Calculated properties

At the transition-state theory with Eckart tunneling on PBE0-D3(BJ)//ωB97X-D3(BJ) level, the exchange reaction BCl(CH<sub>2</sub>CH<sub>3</sub>)<sub>2</sub>(g) + Zn(C<sub>2</sub>H<sub>5</sub>)<sub>2</sub>(g) → B(CH<sub>2</sub>CH<sub>3</sub>)<sub>3</sub>(g) + Zn(C<sub>2</sub>H<sub>5</sub>)Cl(g) (remark: not checked against measurements; overstated, as the saddle lies below the reactants) shows a log₁₀ of the second-order rate constant (cm³ molecule⁻¹ s⁻¹) in the infinite-pressure limit at 100 °C of -17.0, a log₁₀ of the second-order rate constant (cm³ molecule⁻¹ s⁻¹) in the infinite-pressure limit at 200 °C of -16.9, a log₁₀ of the second-order rate constant (cm³ molecule⁻¹ s⁻¹) in the infinite-pressure limit at 300 °C of -16.7 and a log₁₀ of the second-order rate constant (cm³ molecule⁻¹ s⁻¹) in the infinite-pressure limit at 400 °C of -16.6.
At the HSE06 on r²SCAN geometries level, a Ga atom (bonded to 4 O; 2.40 Å from the defect) at an O vacancy holding two H (charge 0; as two H on metals; the missing O was bonded to 1 In, 1 Ga and 1 Zn; nearest metals Ga at 1.7 Å, Zn at 2.1 Å, In at 2.3 Å, Ga at 3.3 Å and Ga at 3.7 Å) in a-In–Ga–Zn–O with cation ratio In:Ga:Zn = 1:4:1 (remark: such values missed their lab check; a learned potential made the glass) shows a gallium-71 quadrupolar coupling C_Q of 12.1 MHz.
According to r2SCAN, an O atom (bonded to 3 Zn; to 1 Ga and 3 Zn without the defect; 2.64 Å from the defect) at interstitial H (charge -1; as a hydroxyl; nearest metals Zn at 2.4 Å, Ga at 2.4 Å, In at 2.6 Å, In at 2.8 Å and Zn at 3.0 Å) in a-In–Ga–Zn–O with cation ratio In:Ga:Zn = 2:1:3 (remark: such values missed their lab check; a learned potential made the glass; metals trap two of the electrons, and in HSE06 such forms are almost never as stable as charge +1) has a ¹⁷O quadrupolar coupling constant C_Q of 5.86 MHz and an electric-field-gradient (EFG) asymmetry η of 0.12.
According to HSE06 on r²SCAN geometries, an O atom (bonded to 1 Ga and 3 Zn; 3.29 Å from the defect) at interstitial H (charge -1; as H on metal; nearest metals Zn at 1.7 Å, Zn at 1.8 Å, Zn at 2.7 Å, Zn at 3.0 Å and Zn at 3.3 Å) in a-GaZnO (Ga:Zn = 1:2) (remark: such values missed their lab check; a learned potential made the glass; usually not the lowest form at this charge; includes a lasting rearrangement of the glass) has a ¹⁷O quadrupolar coupling constant C_Q of 1.99 MHz.
According to LAK on r²SCAN geometries, a Zn atom (bonded to 4 O; 3.27 Å from the defect) at interstitial H (charge -1; as a hydroxyl; nearest metals Zn at 2.2 Å, Zn at 2.2 Å, Zn at 2.6 Å, In at 2.7 Å and In at 2.9 Å) in amorphous In-Zn oxide (In:Zn = 1:2) (remark: such values missed their lab check; a learned potential made the glass; it may ionize in a larger cell; metals trap two of the electrons, and in HSE06 such forms are almost never as stable as charge +1) has a ⁶⁷Zn C_Q of 17.5 MHz.
According to r²SCAN+rVV10, the reaction Ta(NMe2)5 → Ta(NMe2)4* + NMe2* (dissociative adsorption) on bare α-Al2O3(0001) (lateral cell size 1.37 nm²) has a vibrational zero-point contribution to the energy barrier from the adsorbed state of -0.06 eV, a ZPE correction to the TS energy (relative to separated reactants) of -0.07 eV, a ΔZPE of adsorption prior to reaction of -0.02 eV and a ZPE contribution to the product energy relative to the separated reactants of -0.02 eV.
At the PBEsol at r²SCAN's lattice level, a substitutional Sc impurity at the Zr site complexed with a substitutional Si impurity at the Zr site in m-ZrO<sub>2</sub> (charge state -1, C1 symmetry) shows an average Si–O bond length over 3 bonds to the defect Si of 1.661 angstrom.
At the r2SCAN level, an In atom (bonded to 5 O; to 6 O without the defect; 2.63 Å from the defect) at an O vacancy (charge 0; the missing O was bonded to 3 In and 1 Ga; nearest metals Ga at 1.6 Å, In at 2.1 Å, In at 2.6 Å, In at 2.6 Å and Ga at 3.6 Å) in amorphous In-Ga oxide (In:Ga = 1:1) (remark: not checked against measurements; a learned potential made the glass; with the core hole its sign may differ) shows an initial-state In 1s core-level binding energy shift relative to the In average in the defect-free film of 0.30 eV and an initial-state indium 1s core-electron binding energy minus that of the same atom without the defect of 0.09 eV.
According to ωB97M-V/SMD//B3LYP-D4 with 12 explicit outer waters and a learned potential's vibrations, the aqueous conversion of [Co(C2H5O7P2)(H2O)3] (octahedral, quintet, ligand bound by 1 alcohol O and 2 phosphoryl O, protonated at phosphoryl O ×2) to [Co(C2H5O7P2)(H2O)3] (octahedral, singlet, ligand bound by 1 alcohol O and 2 phosphoryl O, protonated at phosphoryl O ×2) (ligand, in any protonation state: 1-hydroxyethane-1,1-diphosphonate) (remark: not checked against measurements; unsure by about 10 kJ/mol; a ligand is largely a radical, so the oxidation state is only formal) has a ΔG⦵ at 25 °C of 1.0 kJ mol⁻¹.
According to PBEsol ΔSCF on r²SCAN+rVV10 geometries, a surface Co atom (bonded to 9 Co, and to C of the adsorbate; 0.1 Å above the adsorbate-free surface's top heavy atom) beside intact adsorbed Pt(MeCp)Me3 on bare Co(0001) (coverage 1.19 per nm²) (remark: its lab check passed, but had no case like this; its calibration, in a metal, may not carry over; at best metastable, as a reacted form is lower; about the mean of a spin-split line) has a binding energy of the Co 2p3/2 photoemission line (zero at the Fermi level, calibrated using one measured line) of 778.21 eV.
At the RPBE on r²SCAN+rVV10 geometries level, one strontium atom on an unsupported, defect-free monolayer of 1H-MoS<sub>2</sub> (remark: the same calculation in r2SCAN+rVV10 missed its lab check) shows a binding energy at the most stable site, relative to the free atom (positive = bound) of 0.70 eV.
At the rev-vdW-DF2 on r²SCAN+rVV10 geometries level, single V atom on freestanding 1T-PtS<sub>2</sub> monolayer with one S vacancy in the top S layer (remark: not checked against measurements; a trap on the path costs more to leave; from below, a trap on the path costs more to leave) shows a through-layer migration barrier for an atom landing on the upper face, relative to its landing site of 1.30 eV and a crossing barrier from the lower face to the upper face, with the landed adatom as initial state of 0.82 eV.
At the HSE06 ΔSCF level, an N atom (bonded to 1 H at 1.02 Å and 2 Si at 1.75 to 1.81 Å; 2.7 Å from the defect's centre; 2.2 Å into the amorphous Si3N4 from the interface at the N face (000-1) of Al0.25Ga0.75N) at an N vacancy (charge -1; 3.7 Å into the amorphous Si3N4 from the interface at the N face (000-1) of Al0.25Ga0.75N) in a stack of Si3N4 on the polar faces of Al0.25Ga0.75N (remark: atoms' shifts narrowly missed their lab check; one small model of the interface) shows an E<sub>B</sub>(N 1s, with defect) − E<sub>B</sub>(N 1s, same atom without defect) of -0.29 eV.
At the r²SCAN on r²SCAN+rVV10 geometries level, a C atom (in C2H5Zn; bonded to 2 H, C and Zn) of reacted ZnEt2 (split into C2H5Zn (on N) and C2H5 (on Si)) on bare β-Si3N4(10-10) (coverage 0.76 per nm²) (remark: other products may be lower) shows a Q<sub>Bader</sub> of C (ground state) of -0.29 e, a Bader charge of C with the core hole (hole charge included) of -1.13 e and an adsorbate's uptake of Bader electrons in response to core ionisation (overstates the charge transfer) of 0.20.
According to r2SCAN, an oxygen–zirconium divacancy in HfZrO<sub>4</sub> [Pc] (1Hf+2Zr-coordinated O site (mean 2.11 Å), net spin polarization 0 μB in the 0 charge state and 1 μB in the -1 charge state) (remark: one charge is never the lowest (negative U)) has a mass-weighted structural difference ΔQ = (Σ m<sub>i</sub> ΔR_i²)^½ between charge states 0 and -1 of 3.76 amu^½ Å and a largest atom displacement on changing charge state, 0/-1 of 0.47 angstrom.
According to transition-state theory with Eckart tunneling on r²SCAN-D4//ωB97X-D3(BJ), gas-phase Rh(Me-amd)(CO)<sub>2</sub> + O -> Rh(CH<sub>3</sub>NC(CH<sub>3</sub>)NCH<sub>2</sub>)(CO)<sub>2</sub> + OH (Me-amd: N,N'-dimethylacetamidinate) (remark: not checked against measurements; in ωB97M-V at 300 °C it's limited by collisions, so only an upper bound; overstated, as the saddle lies below the reactants; the pair may be trapped as a complex) has a log₁₀ of the second-order rate constant (cm³ molecule⁻¹ s⁻¹) in the infinite-pressure limit at 100 °C of -9.2, a log₁₀ of the second-order rate constant (cm³ molecule⁻¹ s⁻¹) in the infinite-pressure limit at 200 °C of -9.2, a log₁₀ of the second-order rate constant (cm³ molecule⁻¹ s⁻¹) in the infinite-pressure limit at 300 °C of -9.2 and a log₁₀ of the second-order rate constant (cm³ molecule⁻¹ s⁻¹) in the infinite-pressure limit at 400 °C of -9.1.